Simulation summary

Within ωB97M-V//ωB97X-D3(BJ), the gas-phase reaction CoCp2 + Si(NH2)4 → Co(NHSi(NH2)3)Cp + CpH (second reactant: a molecular model of an amino group; surface modeled: silicon nitride) (remark: another of the model's groups binds in the highest saddle, which may lie too low) is found to have a Eckart tunneling factor at the highest transition state (100 °C, quartet path) of 2.1, a Eckart tunneling factor at the highest transition state (200 °C, quartet path) of 1.6, a Eckart tunneling factor at the highest transition state (300 °C, quartet path) of 1.4 and a Eckart tunneling factor at the highest transition state (400 °C, quartet path) of 1.3.
One triplet O2 molecule in normal-density SiO2 continuous random network generated by bond switching (at one cell's bottleneck, in a ring of 10 Si and 10 O atoms, centred 2.62 Å from the nearest atom of the undisturbed glass, closest contact O to O 2.64 Å, at the transition state) was studied in r2SCAN+rVV10 (remark: the glass is a bond-switching model; the search can miss sites where the gas takes an electron or reacts), where its harmonic vibrational frequency of the guest's highest mode with the glass atoms frozen equals 1630 1/cm, its harmonic vibrational frequency of the guest's 2nd highest mode with the glass atoms frozen equals 210 1/cm, its 3rd highest harmonic vibrational wavenumber of the guest in the rigid glass equals 180 1/cm, its 4th highest harmonic frequency of the guest (host atoms fixed) equals 140 1/cm and its 5th highest harmonic frequency of the guest (host atoms fixed) equals 90 1/cm.
The ligand transfer F* + Hhfac → hfac* + HF, which hands hfac to a top Hf atom (originally bonded to 5 F and 3 O) on fluorinated monoclinic HfO2(-111), with 18.3 F per nm² (1.31 nm² cell) was studied in ωB97M-V//r2SCAN+rVV10 (remark: r2SCAN+rVV10 missed its lab check on barriers; includes a rearrangement after desorption; the barrier may be largely the molecule's release from another site; the starting site has a lower form; the surface is metastable, as it has a lower form), where its maximum energy climb along the path through desorption, from any state to a later one equals 1.18 eV.
Within transition-state theory on rev-vdW-DF2//r2SCAN+rVV10, butanal adsorbed on clean (001) surface of C54-type TiSi2 (slab cell with a surface area of 1.57 nm²) (remark: not checked against measurements; the adsorbed molecule has a nearly broken bond; the slab has a lower form) is found to have an activation energy for molecular desorption from the Arrhenius equation at 250 °C of 2.20 eV, a log10 of the first-order rate constant for molecular desorption in s⁻¹ at 150 °C of -7.4, a log10 of the first-order rate constant for molecular desorption in s⁻¹ at 250 °C of -2.3, a log10 of the first-order rate constant for molecular desorption in s⁻¹ at 350 °C of 1.0 and a log10 of the first-order rate constant for molecular desorption in s⁻¹ at 450 °C of 3.5.
Within CCSD(T)//ωB97X-D3(BJ), gaseous Si5H12 (name: neopentasilane) (remark: not checked against measurements) is found to have an electron affinity E(optimized neutral) − E(optimized anion) of 0.17 eV and a vertical detachment energy of the anion of 1.39 eV.
H at the Σ5 (001) twist grain boundary in fcc Rh (one solute atom per 0.72 nm²) was studied in DFT (r2SCAN) (remark: only its sign was checked against measurements), where its effect of solute on work of separation, per solute atom, Rice-Wang (positive = cohesion-enhancing, negative = embrittling), ground-state solute site on either fracture surface equals -0.60 eV and its change in ideal work of separation per area, solute in its most stable free-surface site on either side equals -0.13 J/m2.
Within RPBE//rev-vdW-DF2, breakdown of Rh(CH2CHCH2)3 already adsorbed on Al/Rh-terminated RhAl(110) into Rh(CH2CHCH2)2* and CH2CHCH2* (remark: this method puts whole depositions too far uphill) is found to have a ΔEr (each adsorbed species calculated separately) of -1.52 eV.
originally adsorbate-free Ge(100) with buckled dimer rows in p(2×2) order, with 3.1 F nm⁻² added by adsorption (A = 1.28 nm² per surface cell) was studied in HSE06//r2SCAN+rVV10 (remark: r2SCAN+rVV10 missed its lab check on level shifts), where its shift of the vacuum level from the unmodified surface, relative to the potential deep in the slab equals 1.22 eV.